DFT results

When Ga4PAs2Sb (Pmm2) is calculated with GGA-PBE, the lowest ω_opt(Γ) (< 0 if imaginary) is 56.31 1/cm.
We ran GGA-PBE on CaCdPI (Pmm2) (under 1 GPa pressure) and found that its lowest ω_opt(Γ) (< 0 if imaginary) is 32.37 1/cm.